{"formula": "(1 0 1)-oriented RhNi2Zn3 surface", "sg": "P4/mmm", "case": "5.5-Å-thick slab", "xc": "hybrid DFT (HSE06)", "remark": "doubtful: it includes the strain energy of another functional's geometry", "surface energy [J/m²]": 2.01}
{"formula": "(11-20)-oriented BaPtTeO6 surface", "sg": "P312", "case": "10.5-Å-thick slab", "xc": "DFT (r2SCAN)", "remark": "doubtful: the cells may differ in a second way, such as a distortion that only some of them made, so their differences needn't come from the stated change", "electron affinity [eV]": 4.60}
{"formula": "(1 0 0)-oriented TlSe-type InGaTe2 surface", "case": "12.4-Å-thick slab", "xc": "DFT-LDA", "ionization potential [eV]": 5.19}
{"formula": "Ga6Te5Se", "case": "Ge-for-Ga substitution (site 2 of 6) in a sheet, substituted fraction x = 1/18", "xc": "DFT (r2SCAN)", "remark": "doubtful", "substitution energy [eV]": 1.48}
{"formula": "V2NiSi2", "sg": "C2/m", "xc": "DFT (PBEsol)", "remark": "without LO-TO splitting", "top optical phonon [cm⁻¹]": 498}
{"formula": "LaAu5Ga2Sn", "sg": "P4/mmm", "case": "Zn-for-Ga substitution, substituted fraction x = 1/8", "xc": "DFT-LDA", "remark": "doubtful: it includes the strain energy of another functional's geometry", "substitution energy [eV]": 0.35}
{"formula": "Co2NiCu", "sg": "R3m", "case": "(11-20) surface, 4.9 Å film", "xc": "hybrid DFT (HSE06)", "net moment [μB per atom]": 1.26}
{"formula": "1T-SnS2", "case": "Se-for-Sn substitution, substituted fraction x = 1/9", "measured": "undoped SnS2 (P-3m1): band gap 2.17 eV", "xc": "DFT (r2SCAN)", "theoretical widest gap near the Fermi level [eV]": 1.730, "theoretical gap between filled and empty levels [eV]": 1.730}
{"formula": "CaYIr", "sg": "F-43m", "case": "(110) surface, 7.1 Å film", "xc": "hybrid DFT (HSE06)", "remark": "doubtful: the gap is so narrow that the bands may be crossed or inverted", "theoretical smallest direct gap [eV]": 0.159}
{"formula": "Ta2CrFe2Ru", "sg": "C2/m", "xc": "DFT (PBEsol)", "net moment [μB per atom]": 0.19}
{"formula": "LaAuOS", "sg": "P21", "case": "N substituting for O (site 2 of 2), 1 in 8", "xc": "DFT (PBEsol)", "substitution energy [eV]": 4.98}
{"formula": "SiSe2", "sg": "P21/c", "case": "Bi substituting for Se (site 2 of 4), 1 in 16", "xc": "rVV10", "net spin moment of the cell [μB]": 1, "largest spin moment on one atom [μB]": 0.290}
{"formula": "La6Sn2Te3S", "sg": "P-1", "case": "K-for-La substitution (next to 2 S, 1 Sn and 3 Te), substituted fraction x = 1/18", "xc": "BEEF-vdW", "remark": "doubtful: it includes the strain energy of another functional's geometry", "substitution energy [eV]": 0.95}
{"formula": "BaCu4Se3", "sg": "Cmcm", "case": "Cl-for-Se substitution (6-fold site), substituted fraction x = 1/12", "xc": "DFT (PBEsol)", "substitution energy [eV]": 0.50}
{"formula": "Fe2Pt2Ni3", "sg": "I4/mmm", "case": "(001) surface, 12.4 Å film", "xc": "DFT (r2SCAN)", "net moment [μB per atom]": 1.27}
{"formula": "BaPt4Si4", "sg": "I4/m", "xc": "DFT (PBEsol)", "remark": "without LO-TO splitting", "top optical phonon [cm⁻¹]": 425}